Simulation summary

## RbScF2BrCl in No. 139
HSE06 results
volume: 24.5 Å³ per atom